Simulation summary

When SrCo2SiGe [I4mm, tetragonal] (in the SrRh2SiGe lattice) is calculated with PBEsol+DMFT, the calculated band gap is 0.00 eV.